First-principles data

[PET-MAD-S 1.6+D3(BJ) (machine-learned potential)] La4Se3SAt4 (No. 8): mean atomic volume = 38 Å³/atom